Calculated properties

With r2SCAN, we obtain for Nb2InC MAX phase a bulk modulus of 170 GPa.